{"formula": "rhombohedral La₂PtSe", "sg": "R-3m, rhombohedral", "xc": "r2SCAN meta-GGA", "enthalpy of formation [eV per atom]": -1.7}
{"formula": "hexagonal ZrMn₆AlSn₅", "sg": "P-6m2, hexagonal", "xc": "BEEF-vdW", "remark": "doubtful: it includes the strain energy of another functional's geometry", "enthalpy of formation [eV per atom]": -0.1}
{"formula": "cubic LiCu₂Si", "sg": "Fm-3m, cubic", "xc": "optB88-vdW", "remark": "doubtful: it includes the strain energy of another functional's geometry", "enthalpy of formation [eV per atom]": -0.2}
{"formula": "orthorhombic Ca₂YAu₂AgIn₃", "sg": "Amm2, orthorhombic", "xc": "AM05", "remark": "doubtful: it includes the strain energy of another functional's geometry", "enthalpy of formation [eV per atom]": -0.6}
{"formula": "In4TaNb3O16", "sg": "C2", "xc": "DFT (PBEsol)", "enthalpy of formation [eV per atom]": -2.3}
{"formula": "orthorhombic calcium iridate (CaIrO₃)", "sg": "Cmcm, orthorhombic", "xc": "MACE-MPA-0 (machine-learned potential)", "enthalpy of formation [eV per atom]": -1.8}
{"formula": "tetragonal SrCo₂Ga₂", "sg": "I4/mmm, tetragonal", "xc": "DFT (PBEsol)", "enthalpy of formation [eV per atom]": -0.2}
{"formula": "orthorhombic CaPtGe", "sg": "Imm2, orthorhombic", "xc": "DFT (PBEsol)", "enthalpy of formation [eV per atom]": -0.9}
{"formula": "orthorhombic MgHgZn₆S₄Se₄", "sg": "Fmm2, orthorhombic", "xc": "PET-OMat-S (machine-learned potential)", "enthalpy of formation [eV per atom]": -0.7}
{"formula": "tetragonal hafnium diantimonide (HfSb₂)", "sg": "I4/mcm, tetragonal", "xc": "optB88-vdW", "remark": "doubtful: it includes the strain energy of another functional's geometry", "enthalpy of formation [eV per atom]": -0.3}
{"formula": "monoclinic boron disulfide (BS₂)", "sg": "P2₁/c, monoclinic", "xc": "HSE06+D3(BJ)", "remark": "doubtful: it includes the strain energy of another functional's geometry", "enthalpy of formation [eV per atom]": -0.5}
{"formula": "TaTe2Br2", "sg": "C2/m", "xc": "DFT (PBEsol)", "enthalpy of formation [eV per atom]": -0.6}